At the N12 level, substitutional Zn on the Ag site in orthorhombic In<sub>5</sub>Ag<sub>2</sub>Ca (space group Immm) (1 in 6) (remark: doubtful: it includes the strain energy of another functional's geometry) shows a substitutional energy of 0.19 eV.

At the r2SCAN+SOC level, In substituting for Hg in Rb2NaHgF6 (space group Fm-3m) (1 in 4) (remark: doubtful: it includes the strain energy of another functional's geometry) shows a substitutional energy of -6.70 eV.

At the HSE06 hybrid DFT level, Cl substituting for Br (next to 6 K) in CsK2Br3 (space group P-3m1) (1 in 12) shows a substitutional energy of -0.24 eV.

According to optB86b-vdW, Ge substituting for C in rock-salt TaC (space group Fm-3m) (1 in 27) (remark: doubtful: it includes the strain energy of another functional's geometry) has a substitutional energy of 4.29 eV.

At the DFT-LDA level, Se substituting for P in B4N3P (space group Amm2) (1 in 8) (remark: doubtful: it includes the strain energy of another functional's geometry) shows a substitutional energy of 3.41 eV.

According to r2SCAN+SOC, substitutional Y on the Hf site (next to 3 S and 3 Se) in trigonal Hf<sub>4</sub>S<sub>4</sub>SeTe<sub>3</sub> (space group P3m1) (1 in 12) (remark: doubtful: it includes the strain energy of another functional's geometry) has a substitutional energy of -0.60 eV.

According to DFT (PBEsol), substitutional Au on the In site in trigonal InSb (indium monoantimonide) (space group P3m1) (1 in 18) (remark: doubtful) has a substitutional energy of 0.83 eV.

At the MACE-MPA-0 (machine-learned potential) level, substitutional Cu on the Si site (6-fold site) in trigonal Ni<sub>12</sub>Zr<sub>2</sub>Si<sub>7</sub> (space group P-3) (1 in 14) shows a substitutional energy of 1.62 eV.

At the PET-MAD-S 1.6 (machine-learned potential) level, C substituting for N (next to 3 In, 2 Sc and 1 Y) in Y2ScInN4 (space group Pmm2) (1 in 16) shows a substitutional energy of 3.13 eV.

At the DFT (PBEsol) level, substitutional Li on the Ru site in B20 ruthenium monosilicide (1 in 16) shows a substitutional energy of 0.50 eV.

According to DFT-LDA, substitutional Cr on the Mo site in hexagonal WMoS<sub>2</sub>Te<sub>2</sub> (space group P-6m2) (1 in 4) (remark: doubtful: it includes the strain energy of another functional's geometry) has a substitutional energy of 0.58 eV.

According to MACE-MPA-0 (machine-learned potential), Ag substituting for Zn in Cu2ZnSnS4 (space group Pmn21) (1 in 4) has a substitutional energy of 1.32 eV.

According to PET-OMat-S (machine-learned potential), substitutional Mn on the W site (next to 8 W) in tetragonal Mo<sub>2</sub>W<sub>3</sub>Nb (space group P4/mmm) (1 in 12) has a substitutional energy of 0.58 eV.

According to MACE-MPA-0 (machine-learned potential), substitutional As on the S site (site 1 of 3) in wurtz-stannite CdCu<sub>2</sub>SiS<sub>4</sub> (1 in 16) has a substitutional energy of 1.23 eV.

According to DFT (PBEsol), substitutional Sb on the Nb site in double perovskite strontium aluminum niobate (1 in 4) has a substitutional energy of 5.08 eV.

According to HSE06 hybrid DFT, substitutional Pt on the Ir site in orthorhombic SnIrY (space group Pnma) (1 in 8) has a substitutional energy of -0.78 eV.

At the r2SCAN+D4 level, substitutional Cl on the F site in cubic Cs<sub>3</sub>SO<sub>4</sub>F (space group P-43m) (1 in 4) shows a substitutional energy of 1.97 eV.

At the PET-OMAD-S (machine-learned potential) level, substitutional Bi on the Zr site (site 1 of 2) in rhombohedral TaZr<sub>4</sub>Hf<sub>3</sub>N<sub>8</sub> (space group R-3m) (1 in 8) shows a substitutional energy of 6.64 eV.

At the WC level, substitutional Mn on the Al site in monoclinic AlGa<sub>2</sub>N<sub>3</sub> (space group Cc) (1 in 6) (remark: doubtful: it includes the strain energy of another functional's geometry) shows a substitutional energy of 3.56 eV.

At the PET-OMAD-S (machine-learned potential) level, substitutional W on the Ta site (site 2 of 2) in monoclinic Mo<sub>8</sub>Ta<sub>3</sub> (space group C2/m) (1 in 9) shows a substitutional energy of 0.42 eV.

At the DFT-LDA level, substitutional Sc on the Al site (site 1 of 2) in D022 vanadium trialuminide (space group I4/mmm) (1 in 27) (remark: doubtful: it includes the strain energy of another functional's geometry) shows a substitutional energy of 0.41 eV.

According to DFT-LDA, S substituting for Se (next to 4 Zn) in CdZn3Se4 (space group P-4m2) (1 in 16) (remark: doubtful: it includes the strain energy of another functional's geometry) has a substitutional energy of -0.71 eV.

According to r2SCAN meta-GGA, Mo substituting for Al in NiAl2O4 (space group I41/amd) (1 in 8) (remark: doubtful: the reference from which the result counts may be unsound) has a substitutional energy of 2.73 eV.

According to SCAN, substitutional Hg on the Al site (next to 8 Al and 4 Ti) in tetragonal Al<sub>6</sub>MoTi (space group P4/mmm) (1 in 24) (remark: doubtful: it includes the strain energy of another functional's geometry) has a substitutional energy of 0.86 eV.

According to MACE-MPA-0 (machine-learned potential), substitutional Cd on the Ti site in AlB2-type titanium diboride (1 in 8) has a substitutional energy of 6.24 eV.

At the PET-OMat-S (machine-learned potential) level, substitutional Hf on the Sc site in hexagonal AlGaSc (space group P-6m2) (1 in 12) shows a substitutional energy of 0.54 eV.

According to HSE06 hybrid DFT, Sb substituting for Ge in stannite Cu2CdGeSe4 (space group I-42m) (1 in 4) (remark: doubtful: it includes the strain energy of another functional's geometry) has a substitutional energy of 1.39 eV.

According to DFT-LDA, Nb substituting for Zr in Y4ZrSi3 (space group P-31m) (1 in 4) (remark: doubtful: it includes the strain energy of another functional's geometry) has a substitutional energy of 0.45 eV.

According to r2SCAN meta-GGA, substitutional Nb on the Zr site in hexagonal ZrHfAsP (space group P6<sub>3</sub>mc) (1 in 8) has a substitutional energy of 1.45 eV.

According to BEEF-vdW, substitutional Ge on the C site (next to 4 Ta and 2 W) in tetragonal TiW<sub>3</sub>Ta<sub>2</sub>C<sub>6</sub> (space group P4mm) (1 in 24) (remark: doubtful: it includes the strain energy of another functional's geometry) has a substitutional energy of 4.47 eV.

According to MACE-MPA-0 (machine-learned potential), substitutional Zr on the Ta site in orthorhombic Co<sub>5</sub>RuTa<sub>2</sub> (space group Cmmm) (1 in 8) has a substitutional energy of 0.37 eV.

At the r2SCAN meta-GGA level, Pt substituting for Au in BaAu4Bi (space group F-43m) (1 in 16) shows a substitutional energy of 0.12 eV.